| compound | system | theory | remark | result |
|---|---|---|---|---|
| non-crystalline In-Ga oxide of metal composition In:Ga = 1:1 | In atom (bonded to 6 O; to 5 O without the defect; 2.47 Å from the defect) at interstitial H (charge -1; as a hydroxyl; nearest metals Ga at 2.4 Å, In at 2.5 Å, In at 2.6 Å, Ga at 3.1 Å and In at 3.2 Å) | HSE06 on r2SCAN geometries | such values missed their lab check, which had only other elements; a learned potential made the glass; metals trap two of the electrons, and in HSE06 such forms are almost never as stable as charge +1; includes a lasting rearrangement of the glass; the sign means little, as η is near 1 | C_Q(¹¹⁵In) -187 MHz |
| In-Ga-Zn oxide (amorphous, 5:1:6 metal atomic ratio) | In atom (bonded to 4 O and 1 H; to 5 O without the defect; 2.09 Å from the defect) at an O vacancy holding one H (charge +1; as H on metal; the missing O was bonded to 2 In and 2 Zn; nearest metals Zn at 2.0 Å, In at 2.1 Å, In at 2.1 Å, Ga at 3.7 Å and Ga at 3.7 Å) | HSE06 on r2SCAN geometries | such values missed their lab check, which had only other elements; a learned potential made the glass; includes a lasting rearrangement of the glass | C_Q(¹¹⁵In) -181 MHz |
| amorphous In-Zn oxide (In:Zn = 2:1) | In atom (neighbours O at 2.06, 2.09, 2.11, 2.20, 2.35 and 2.35 Å; nearest metal In at 2.99 Å; 2.77 Å from the defect) at interstitial H (charge +1; as a hydroxyl; nearest metals Zn at 2.4 Å, In at 2.8 Å, In at 2.8 Å, In at 2.9 Å and In at 3.2 Å) | HSE06 on r2SCAN geometries | such values missed their lab check, which had only other elements; a learned potential made the glass | C_Q(¹¹⁵In) -243 MHz; ηQ 0.41 |
| amorphous In-Ga oxide (In:Ga = 3:1) | In atom (bonded to 5 O; 2.85 Å from the defect) at interstitial H (charge -1; as a hydroxyl; nearest metals In at 2.5 Å, Ga at 2.7 Å, In at 2.8 Å, In at 2.8 Å and In at 3.1 Å) | LAK on r2SCAN geometries | such values missed their lab check, which had only other elements; a learned potential made the glass; metals trap two of the electrons, and in HSE06 such forms are almost never as stable as charge +1 | C_Q(¹¹⁵In) -253 MHz |
| In-Ga-Zn oxide (amorphous, 3:1:1 metal atomic ratio) | In atom (with a share of the trapped electrons; neighbours O at 2.08, 2.26 and 2.45 Å; H at 2.03 Å; nearest metal Ga at 2.71 Å; 1.5 Å from the defect) at an O vacancy with one H 2.7 Å away (charge -1; as H on metal; the missing O was bonded to 2 In and 1 Ga; the metals nearest to the vacant site are In at 1.5 Å, Ga at 1.7 Å, In at 2.9 Å, Zn at 3.2 Å and In at 3.3 Å) | r2SCAN | such values missed their lab check, which had only other elements; a learned potential made the glass; metals trap two of the electrons, and in HSE06 such forms are almost never as stable as charge +1; includes a lasting rearrangement of the glass | C_Q(¹¹⁵In) -505 MHz; ηQ 0.44 |
| In-Ga-Zn oxide (amorphous, 5:1:3 metal atomic ratio) | In atom (bonded to 5 O; 2.30 Å from the defect) at an O vacancy (charge +2; the missing O was bonded to 2 In and 2 Zn; nearest metals In at 2.3 Å, In at 2.5 Å, Zn at 2.5 Å, Zn at 2.7 Å and Zn at 2.8 Å) | HSE06 on r2SCAN geometries | such values missed their lab check, which had only other elements; a learned potential made the glass; includes a lasting rearrangement of the glass; the sign means little, as η is near 1 | C_Q(¹¹⁵In) 202 MHz |
| non-crystalline In-Ga oxide of metal composition In:Ga = 2:1 | In atom (bonded to 5 O at 2.08 to 2.26 Å), defect-free, melt-quenched sample 6 | HSE06 on r2SCAN geometries | such values missed their lab check, which had only other elements; a learned potential made the glass; the sign means little, as η is near 1 | C_Q(¹¹⁵In) -187 MHz |
| In-Ga-Zn oxide (amorphous, 2:3:1 metal atomic ratio) | In atom (bonded to 6 O; 2.65 Å from the defect) at interstitial H (charge -1; as a hydroxyl; nearest metals Zn at 2.3 Å, Ga at 2.5 Å, In at 2.7 Å, In at 3.0 Å and Ga at 3.1 Å) | HSE06 on r2SCAN geometries | such values missed their lab check, which had only other elements; a learned potential made the glass; it may ionize in a larger cell; metals trap two of the electrons, and in HSE06 such forms are almost never as stable as charge +1; includes a lasting rearrangement of the glass | C_Q(¹¹⁵In) 160 MHz |
| In-Ga-Zn oxide (amorphous, 2:1:2 metal atomic ratio) | In atom (bonded to 6 O; 3.01 Å from the defect) at an O vacancy with one H 2.2 Å away (charge -1; as H on metal; the missing O was bonded to 3 In and 1 Ga; the metals nearest to the vacant site are Ga at 1.6 Å, In at 2.2 Å, In at 2.5 Å, In at 2.5 Å and Ga at 3.4 Å) | LAK on r2SCAN geometries | such values missed their lab check, which had only other elements; a learned potential made the glass; it may ionize in a larger cell; metals trap two of the electrons, and in HSE06 such forms are almost never as stable as charge +1 | C_Q(¹¹⁵In) -99 MHz |
| a-InGaZnO₄ obtained at a quenching rate of 3 K ps⁻¹ | In atom (bonded to 6 O; 3.49 Å from the defect) at an O vacancy holding one H (charge -1; as H on metal; the missing O was bonded to 3 Ga; nearest metals Ga at 1.7 Å, Ga at 2.0 Å, Ga at 2.2 Å, Ga at 3.0 Å and Zn at 3.3 Å) | HSE06 on r2SCAN geometries | such values missed their lab check, which had only other elements; a learned potential made the glass; metals trap two of the electrons, and in HSE06 such forms are almost never as stable as charge +1 | C_Q(¹¹⁵In) -176 MHz |
| In-Ga-Zn oxide (amorphous, 10:1:1 metal atomic ratio) | In atom (bonded to 5 O at 2.12 to 2.18 Å), defect-free, melt-quenched sample 6 | r2SCAN | such values missed their lab check, which had only other elements; a learned potential made the glass | C_Q(¹¹⁵In) 298 MHz; ηQ 0.44 |
| In-Ga-Zn oxide (amorphous, 2:1:3 metal atomic ratio) | In atom (bonded to 5 O; to 6 O without the defect; 2.34 Å from the defect) at an O vacancy (charge 0; the missing O was bonded to 3 In and 1 Zn; nearest metals Zn at 1.9 Å, In at 1.9 Å, In at 2.1 Å, In at 2.3 Å and Ga at 3.3 Å) | r2SCAN | such values missed their lab check, which had only other elements; a learned potential made the glass; the sign means little, as η is near 1 | C_Q(¹¹⁵In) -119 MHz; ηQ 0.92 |
| amorphous In-Zn oxide (In:Zn = 1:2) | In atom (bonded to 5 O; to 6 O without the defect; 2.51 Å from the defect) at an O vacancy holding one H (charge +1; as H on metal; the missing O was bonded to 3 In and 2 Zn; nearest metals Zn at 1.9 Å, In at 2.1 Å, In at 2.5 Å, In at 2.7 Å and Zn at 2.7 Å) | HSE06 on r2SCAN geometries | such values missed their lab check, which had only other elements; a learned potential made the glass | C_Q(¹¹⁵In) -227 MHz |
| In-Ga-Zn oxide (amorphous, 3:2:1 metal atomic ratio) | In atom (bonded to 5 O; 3.53 Å from the defect) at an O vacancy (charge +2; the missing O was bonded to 1 In and 2 Ga; nearest metals Ga at 1.7 Å, In at 2.4 Å, Ga at 2.9 Å, Ga at 3.0 Å and In at 3.4 Å) | LAK on r2SCAN geometries | such values missed their lab check, which had only other elements; a learned potential made the glass; includes a lasting rearrangement of the glass | C_Q(¹¹⁵In) -315 MHz |
| non-crystalline In-Ga oxide of metal composition In:Ga = 1:2 | In atom (bonded to 6 O at 2.02 to 2.51 Å), defect-free, melt-quenched sample 5 | r2SCAN | such values missed their lab check, which had only other elements; a learned potential made the glass | C_Q(¹¹⁵In) -281 MHz; ηQ 0.83 |
| amorphous-phase In₂O₃ | In atom (bonded to 5 O at 2.09 to 2.22 Å), defect-free, melt-quenched sample 5 | r2SCAN | such values missed their lab check, which had only other elements; a learned potential made the glass | C_Q(¹¹⁵In) -156 MHz; ηQ 0.61 |
| amorphous In-Ga-Zn oxide (In:Ga:Zn = 3:1:2) | In atom (bonded to 6 O; 3.90 Å from the defect) at an O vacancy holding one H (charge +1; as H on metal; the missing O was bonded to 3 In and 1 Ga; nearest metals Ga at 1.9 Å, In at 2.2 Å, In at 2.3 Å, In at 2.7 Å and Zn at 3.0 Å) | HSE06 on r2SCAN geometries | such values missed their lab check, which had only other elements; a learned potential made the glass | C_Q(¹¹⁵In) -326 MHz |
| In-Ga-Zn oxide (amorphous, 1:2:1 metal atomic ratio) | In atom (bonded to 6 O; to 7 O without the defect; 3.67 Å from the defect) at interstitial H (charge -1; as H on metal; nearest metals Ga at 1.6 Å, Zn at 2.6 Å, Ga at 2.8 Å, Zn at 2.9 Å and In at 3.0 Å) | r2SCAN | such values missed their lab check, which had only other elements; a learned potential made the glass; usually not the lowest form at this charge; includes a lasting rearrangement of the glass; the sign means little, as η is near 1 | C_Q(¹¹⁵In) 209 MHz; ηQ 0.90 |
| In-Ga-Zn oxide (amorphous, 1:3:2 metal atomic ratio) | In atom (bonded to 5 O; 3.70 Å from the defect) at interstitial H (charge +1; as a hydroxyl; nearest metals Ga at 2.5 Å, Ga at 2.5 Å, Ga at 3.3 Å, Zn at 3.4 Å and Ga at 3.5 Å) | r2SCAN | such values missed their lab check, which had only other elements; a learned potential made the glass | C_Q(¹¹⁵In) -304 MHz; ηQ 0.76 |
| In-Ga-Zn oxide (amorphous, 1:3:6 metal atomic ratio) | In atom (bonded to 6 O; to 5 O without the defect; 2.98 Å from the defect) at interstitial H (charge -1; as a hydroxyl; nearest metals Zn at 2.3 Å, Zn at 2.4 Å, Ga at 2.6 Å, Zn at 2.6 Å and In at 3.0 Å) | LAK on r2SCAN geometries | such values missed their lab check, which had only other elements; a learned potential made the glass; metals trap two of the electrons, and in HSE06 such forms are almost never as stable as charge +1; includes a lasting rearrangement of the glass; the sign means little, as η is near 1 | C_Q(¹¹⁵In) 255 MHz |
| amorphous In-Zn oxide (In:Zn = 1:3) | In atom (bonded to 5 O and 1 H; to 5 O without the defect; 1.95 Å from the defect) at interstitial H (charge -1; as H on metal; nearest metals Zn at 1.6 Å, In at 1.9 Å, Zn at 2.4 Å, Zn at 3.1 Å and Zn at 3.4 Å) | HSE06 on r2SCAN geometries | such values missed their lab check, which had only other elements; a learned potential made the glass; usually not the lowest form at this charge | C_Q(¹¹⁵In) -124 MHz |
| non-crystalline In-Ga oxide of metal composition In:Ga = 1:5 | In atom (bonded to 5 O; 2.65 Å from the defect) at an O vacancy (charge 0; the missing O was bonded to 1 In and 2 Ga; nearest metals Ga at 1.3 Å, Ga at 1.4 Å, In at 2.6 Å, Ga at 3.3 Å and In at 3.7 Å) | r2SCAN | such values missed their lab check, which had only other elements; a learned potential made the glass | C_Q(¹¹⁵In) 228 MHz; ηQ 0.81 |
| In-Ga-Zn oxide (amorphous, 4:1:1 metal atomic ratio) | In atom (bonded to 6 O; 3.60 Å from the defect) at an O vacancy (charge +2; the missing O was bonded to 4 In; nearest metals In at 2.2 Å, In at 2.5 Å, In at 2.5 Å, In at 2.6 Å and In at 3.1 Å) | LAK on r2SCAN geometries | such values missed their lab check, which had only other elements; a learned potential made the glass; the sign means little, as η is near 1 | C_Q(¹¹⁵In) -139 MHz |
| non-crystalline In-Zn oxide of metal composition In:Zn = 5:1 | In atom (bonded to 6 O; 2.99 Å from the defect) at interstitial H (charge -1; as a hydroxyl; nearest metals Zn at 2.4 Å, In at 2.6 Å, In at 2.9 Å, In at 3.0 Å and In at 3.0 Å) | HSE06 on r2SCAN geometries | such values missed their lab check, which had only other elements; a learned potential made the glass; the structure isn't a minimum in HSE06; it may ionize in a larger cell; metals trap two of the electrons, and in HSE06 such forms are almost never as stable as charge +1; includes a lasting rearrangement of the glass | C_Q(¹¹⁵In) -137 MHz |